{"formula": "oxygen vacancy with 2 incorporated fluorine atoms near the interface of amorphous Al2O3 on amorphous InGaZn4O7", "case": "0.2 Å into the a-Al2O3 from interface 1", "xc": "TASK", "remark": "one site in one model; shallow levels aren't counted", "equilibrium trap charge state with EF at Ev of a-InGaZn4O7 [e]": 1, "equilibrium charge state at EF = EC in a-InGaZn4O7 [e]": 0.00}
{"formula": "unpassivated germanium (100) in the p(2×2) tilted-dimer structure", "case": "surface Ge atom (bonded to 4 Ge, and to Hf of the adsorbate; 1.7 Å below the adsorbate-free surface's top heavy atom) beside the adsorbed product of the step Hf(NMe2)4 → Hf(NMe2)3* + NMe2*, areal coverage of 0.78 per square nanometer", "xc": "r2SCAN+rVV10", "remark": "the product may have lower forms", "minimum Ge–Ge bond length [angstrom]": 2.45, "longest Ge–Ge bond length [angstrom]": 2.53, "Ge–Hf(ads) bond length [angstrom]": 3.20}
{"formula": "amorphous Al2O3 with 7.2 OH groups/nm²", "case": "Si atom (in a molecule with no bond to the surface; bonded to 3 C and Cl) of intact adsorbed SiMe3Cl, areal coverage of 0.90 per square nanometer", "xc": "r2SCAN ΔSCF on r2SCAN+rVV10 geometries", "remark": "its lab check passed, but had no case like this; one small patch, and a learned potential made the glass; the surface is metastable, as it has a lower form; at best metastable, as a reacted form is lower", "Si 2p3/2 core-level binding energy (CLBE, from the surface's pre-adsorption vacuum level, aligned to one measured peak) [eV]": 106.12}
{"formula": "gas-phase dissociative electron attachment e⁻ + SiH3CH2SiH2Me → SiH2Me⁻ + CH2SiH3", "case": "parent molecule: 1,3-disilabutane", "xc": "PBE0-D3(BJ)//ωB97X-D3(BJ)", "remark": "not checked against measurements", "thermochemical threshold at 0 K [eV]": 2.65}
{"formula": "the reaction chain-C6* → 2 CCC* on Rh(111)", "case": "chain-C6: a chain of bare carbon atoms", "xc": "harmonic transition-state theory on r2SCAN+rVV10//rev-vdW-DF2", "remark": "the same calculation in rev-vdW-DF2 missed its lab check on barriers; the surface itself rearranges; the slab's lower magnetic state isn't used", "lg(k_fwd/s⁻¹) at 200 °C": -5.1, "lg(k_fwd/s⁻¹) at 300 °C": -2.1, "lg(k_fwd/s⁻¹) at 400 °C": 0.0, "log10(k_rev/s⁻¹) at 300 °C, per site at unit coverages": -0.5}
{"formula": "the reaction CCHCHCHC* → CCHCCHC* + H* on Co(0001)", "xc": "harmonic transition-state theory on RPBE//rev-vdW-DF2", "lg(k_fwd/s⁻¹) at 200 °C": -2.0, "lg(k_fwd/s⁻¹) at 300 °C": 0.6, "lg(k_fwd/s⁻¹) at 400 °C": 2.4, "log10(k_rev/s⁻¹) at 300 °C, per site at unit coverages": 8.6}
{"formula": "Br/Si(001)-(2×1), Br-covered everywhere but the reaction site", "case": "reaction SiH2Cl2(g) → SiH2Cl* + Cl* (dissociative adsorption) at the two atoms of one dimer (bare Si and bare Si), surface cell area 2.36 nm²", "xc": "HSE06-D3(BJ)//r2SCAN+rVV10", "remark": "r2SCAN+rVV10 missed its lab check on barriers", "energy barrier measured from the adsorbed state [eV]": 0.17, "energy of the transition state above the separated reactants [eV]": -0.70, "barrier for the reverse reaction [eV]": 1.69, "max(Ej − Ei) over all states i and later states j of the reaction path [eV]": 0.17}
{"formula": "4H-SiC", "sg": "P6_3mc", "case": "Ni_Si, Si_h site, net magnetic moment 2 μB when the charge is 0 and 3 μB when it is -1", "xc": "DD-r2SCAN", "(-1/0) acceptor level above the valence band [eV]": 0.96, "(-1/0) acceptor level below the conduction band [eV]": 2.54}
{"formula": "amorphous SiO2 with 4.1 OH per nm², carrying the product of O-H* + MoOCl4 → O-MoOCl3* + HCl", "case": "H2 adsorbed, 1.45 nm² surface unit cell", "xc": "r2SCAN+rVV10", "remark": "one patch of a glass that a learned potential made; the slab has a lower form", "closest approach of the molecule's H to any surface Cl atom [angstrom]": 3.47, "net Bader charge on the adsorbed molecule [e]": 0.00}
{"formula": "a free-standing (001) film of 6 cation layers cut from monoclinic (P21/c) Hf0.5Zr0.5O2", "case": "Hf and Zr in alternate planes, with 1 NH3 taken up on each face per 27 Å² cell", "xc": "r2SCAN+rVV10", "remark": "not checked against measurements; sensitive to the arrangement of H; the k-mesh can miss a band edge", "IE (higher-E_vac face) [eV]": 6.02, "ionisation energy I measured to the lower of the slab's two vacuum levels [eV]": 5.86, "EEA on the high-vacuum-level side of the film [eV]": 2.21, "depth of the conduction band minimum below the lower of the two surface vacuum levels [eV]": 2.05, "computed band gap Eg (counting any surface states) [eV]": 3.81}
{"formula": "gas-phase reaction Bi(NiPr2)3 → Bi(NHiPr)(NiPr2)2 + propene", "xc": "transition-state theory on ωB97M(2)//PBE0-D3(BJ)", "remark": "not checked against measurements", "log10 of the first-order rate coefficient at the high-pressure limit, in s⁻¹, at 200 °C": -13.2, "log10 of the first-order rate coefficient at the high-pressure limit, in s⁻¹, at 300 °C": -8.5, "log10 of the first-order rate coefficient at the high-pressure limit, in s⁻¹, at 400 °C": -5.2}
{"formula": "2H-WS2", "case": "Br_S", "xc": "DD-RSH-CAM", "remark": "this method missed its lab check", "highest stable charge state [e]": 1, "minimum stable charge state [e]": 0.00}
{"formula": "Ta_Al in RhAl(110) (Al/Rh-terminated, site depth 4.3 Å)", "xc": "rev-vdW-DF2", "height of the tantalum atom over the uppermost atoms of the pristine surface [angstrom]": -4.26, "shift of Ta from its lattice site [angstrom]": 0.05, "nearest-neighbor Ta–Rh distance [angstrom]": 2.57, "nearest-neighbor Ta–Al distance [angstrom]": 3.02, "atoms-in-molecules (AIM) charge of tantalum [e]": 1.37, "largest shift in a host atom's position [angstrom]": 0.12}
{"formula": "cyclo[CH(SiCl3)CHCHCHCH] adsorbed on Si-terminated ZrSi2(021) (axes c < a < b)", "xc": "rev-vdW-DF2", "shortest interfacial C–Si bond, adsorbate C to surface Si [angstrom]": 1.99, "maximum Cl-Si bond length within the adsorbate [angstrom]": 2.06, "internal Si-C bond length of the adsorbate [angstrom]": 1.87, "r_max(C–C), adsorbate-internal bonds [angstrom]": 1.56}
{"formula": "B1 MgO", "case": "Nb_Mg, lowest-energy structure taken separately for each charge", "xc": "HSE06", "remark": "an unsure charge correction; not checked against measurements", "pressure coefficient of ε(+3/+2) − EV [meV/GPa]": -23, "∂(E_CBM − ε(+3/+2))/∂P [meV/GPa]": 87}
{"formula": "the gas-phase dissociative electron attachment e⁻ + TeH(vinyl) → Te(vinyl) + H⁻", "xc": "B2GP-PLYP-D3(BJ)//ωB97X-D3(BJ)", "remark": "not checked against measurements", "thermochemical threshold at 0 K [eV]": 2.07}
{"formula": "the gas-phase dissociative electron attachment e⁻ + ZnEtCl → ZnCl⁻ + C2H5", "xc": "CCSD(T)//ωB97X-D3(BJ)", "remark": "not checked against measurements", "thermochemical threshold at 0 K [eV]": 0.94}
{"formula": "ferroelectric SrBi2Ta2O9", "case": "Pb_Bi", "xc": "r2SCAN", "Bader charge of the Pb atom in charge state -1 [e]": 1.42}
{"formula": "(110) facet of MgF2", "case": "reaction Mg(hfac)2* → Mg vacancy + Mg(hfac)2(g) at a top Mg atom (originally bonded to 5 F), surface unit cell of 1.58 nm²", "xc": "ωB97M-V//r2SCAN+rVV10", "remark": "not checked against measurements; a state may be metastable", "E_des of the etch product [eV]": 4.32}
{"formula": "Pt2ZrIn", "sg": "Fm-3m", "case": "DFT-r2SCAN optimised crystal structure", "xc": "HSE06", "remark": "the lattice has imaginary phonons at 295 K in one or more functionals", "ρλ at constant λ [×10⁻¹⁶ Ω m²]": 10.4}
{"formula": "amorphous Si3N4 with 4.3 NH2 and 4.3 NH per nm²", "case": "MoO2Cl2 adsorbed on a full inhibitor layer of methanesulfonic acid (bound by MeSO3H + NH2* → CH3SO3* + NH3; 3.4 per nm²), 1.16 nm² cell", "xc": "transition-state theory on optB88-vdW//r2SCAN+rVV10", "remark": "not checked against measurements; one patch of a glass that a learned potential made; the slab has a lower form; with estimated vibrations", "activation energy for molecular desorption from the Arrhenius equation at 400 °C [eV]": 0.81, "log10(k_des/s⁻¹) for molecular desorption at 250 °C": 10.0, "log10(k_des/s⁻¹) for molecular desorption at 400 °C": 11.7, "log10(k_des/s⁻¹) for molecular desorption at 550 °C": 12.8}
{"formula": "free pair of neutral antimony and hafnium atoms", "case": "lowest state found, referenced to the free atoms", "xc": "scalar-relativistic Hartree-Fock", "remark": "not checked against measurements", "E_int at R = 0.4 Å [eV]": 8107.5, "E_int at R = 0.45 Å [eV]": 5576.0, "E_int at R = 0.5 Å [eV]": 3954.7, "E_int at R = 0.6 Å [eV]": 2148.2, "E_int at R = 0.7 Å [eV]": 1232.4, "E_int at R = 0.8 Å [eV]": 728.3}
{"formula": "the aqueous cleavage of the Si-N bond of Si(NH2)2-NH in the ring Si(NH2)2NH(SiH2NH) (a cluster model of silicon nitride) by HF", "case": "3 further explicit waters, etchant at 1 mol/L, associative path", "xc": "DLPNO-CCSD(T)/CBS//B3LYP-D4 plus ωB97M-V/SMD solvation", "remark": "this method missed its lab check", "Gibbs free energy of association of the separated reactants into the reactant complex at 25 °C [kJ/mol]": 9.7, "first transition-state free energy referenced to the reactants at infinite separation (silicon–fluorine bond formation, 25 °C) [kJ/mol]": 18.1, "Gibbs free energy of the first intermediate (adduct) relative to the separated reactants at 25 °C [kJ/mol]": -46.2, "Gibbs energy ΔG of transition state 2 (transfer of hydrogen) relative to the infinitely separated reactants at 25 °C [kJ/mol]": -20.6, "free energy of intermediate 2 (an adduct) with respect to the isolated reactants at 25 °C [kJ/mol]": -28.4, "TS3 free energy vs. free reactants (H transfer with Si-N bond rupture, 25 °C) [kJ/mol]": -26.3}
{"formula": "amorphous In-Zn oxide (In:Zn = 1:3)", "case": "O atom (bonded to 4 Zn; 2.38 Å from the defect) at interstitial H (charge +1; as a hydroxyl; nearest metals Zn at 2.2 Å, Zn at 2.3 Å, In at 2.7 Å, In at 2.8 Å and Zn at 2.9 Å)", "xc": "r2SCAN", "remark": "not checked against measurements; a learned potential made the glass; without the cell's charged background, about 0.2 eV higher per unit of positive charge; with the core hole its sign may differ", "initial-state O 1s core-level binding energy shift relative to the O average in the defect-free film [eV]": -0.58, "ΔEB(O 1s, initial state) with respect to the same site in the defect-free cell [eV]": 0.12}
{"formula": "gallium zinc oxide (amorphous, 1 Ga per 2 Zn)", "case": "Ga atom (bonded to 4 O; 3.97 Å from the defect) at an O vacancy (charge +2; the missing O was bonded to 4 Zn; nearest metals Zn at 2.2 Å, Zn at 2.6 Å, Zn at 3.0 Å, Ga at 3.1 Å and Zn at 3.2 Å)", "xc": "LAK on r2SCAN geometries", "remark": "such values missed their lab check; a learned potential made the glass", "quadrupole interaction constant C_Q of the ⁷¹Ga nucleus [MHz]": 10.3}
{"formula": "wz-Al0.67Sc0.33N with a cation-site La concentration of 8.33%", "case": "(0001) film, equibiaxial strain +2%, one SQS realization, cell contents Al28Sc16La4N48", "xc": "r2SCAN", "remark": "not checked against measurements", "κ⊥ (static, perpendicular to c, fixed strain)": 11.55, "clamped static relative permittivity along the c axis": 16.60}
{"formula": "gaseous AsF", "case": "name: arsenic monofluoride", "xc": "ωB97X-D3(BJ)", "Hirshfeld atomic charge of As [e]": 0.20, "Hirshfeld atomic charge of F [e]": -0.20, "Hirshfeld atomic spin population of arsenic": 1.85, "Hirshfeld atomic spin population of fluorine": 0.15}
{"formula": "gaseous CF3CH2OCF2CHF2", "case": "name: 1,1,2,2-tetrafluoroethyl 2,2,2-trifluoroethyl ether", "xc": "binary-encounter-Bethe (BEB) theory on Hartree-Fock orbitals with an ωB97M-V threshold", "remark": "not checked against measurements", "total electron ionization cross section at 200 eV [Å²]": 12.9, "total electron ionization cross section at 500 eV [Å²]": 8.64, "total electron ionization cross section at 1000 eV [Å²]": 5.53}
{"formula": "wz-AlN with a cation-site Ga concentration of 8.33%", "case": "stress-free, single Al44Ga4N48 special quasirandom structure, lowest-barrier path found without constraints for polarization reversal in 48 formula units", "xc": "PBEsol", "remark": "not checked against measurements", "ferroelectric switching energy barrier [meV per formula unit]": 92.0}
{"formula": "amorphous In-Ga oxide (In:Ga = 1:1)", "case": "In atom (neighbours O at 2.01, 2.11, 2.12, 2.20 and 2.57 Å; H at 2.21 Å; nearest metal In at 3.36 Å; 2.21 Å from the defect) at an O vacancy holding two H (charge +1; as H2; the missing O was bonded to 3 Ga; nearest metals Ga at 1.8 Å, Ga at 2.2 Å, Ga at 2.3 Å, Ga at 3.3 Å and In at 3.4 Å)", "xc": "HSE06 on r2SCAN geometries", "remark": "not checked against measurements; a learned potential made the glass; it may ionize in a larger cell; this method's Ga and In couplings were 30 to 70% too small in two measured radicals; the isotropic part lacks core polarization; this form is never the stable one in HSE06", "isotropic hyperfine interaction with the indium-115 nucleus [MHz]": 1318, "¹¹⁵In A-tensor principal value (smallest by absolute value) [MHz]": 1278, "¹¹⁵In hyperfine coupling tensor principal component (intermediate in magnitude) [MHz]": 1281, "largest-magnitude principal value of the ¹¹⁵In hyperfine tensor [MHz]": 1394}
{"formula": "the reaction MoOI* → MoO* + I* on Mo(110)", "xc": "optB88-vdW//rev-vdW-DF2", "remark": "this method puts whole depositions too far uphill", "reaction energy at infinite separation of the adsorbed species [eV]": 0.23}
{"formula": "the gas-phase dissociative electron attachment e⁻ + Si(OH)(OMe)3 → Si(OH)(OMe)2 + OCH3⁻", "xc": "PBE0-D3(BJ)//ωB97X-D3(BJ)", "remark": "not checked against measurements", "thermochemical threshold at 0 K [eV]": 3.63}